Computed values

Formula  Symmetry  System  Theory  Remark  Result
ZnSnO2  #107  -  GGA-PBEsol  -  calculated minimum vertical band gap 1.232 eV
wurtzite carborundum  -  started as wurtzite  LDA  doubtful: it includes the strain energy of another functional's geometry  energy difference ΔE with respect to the P3m1 phase 4.62 meV/atom
PtNi5  Pmmm  -  GGA-PBEsol  -  magnetization M 0.62 Bohr magnetons per atom
Al2SeS  #187  -  PET-OMat-S+D3(BJ) (machine-learned potential)  -  bulk modulus B 32 GPa